First-principles data

Crystal	System	Method	Remark	Energy relative to the average of the two neighboring charge states (positive if this form is never stable) [eV]
amorphous Ga-Zn oxide (Ga:Zn = 1:1)	O vacancy holding one H (charge 0; as H on metal; the missing O was bonded to 1 Ga and 2 Zn; nearest metals Ga at 1.7 Å, Zn at 2.0 Å, Zn at 2.1 Å, Ga at 2.9 Å and Zn at 3.3 Å)	DFT-HSE06	not checked against measurements; a learned potential made the glass; it may ionize in a larger cell	0.50